Task: estimate the DFT-r2SCAN result for Zn$_2$Ir (I4/mmm, No. 139).
Answer: permittivity at 633 nm (ε1) -1.8 and permittivity at 633 nm (ε2) 21